With r²SCAN+rVV10, we obtain for bismuth (0001) on top of potassium tantalate (110) a spacing of 2.56 Å.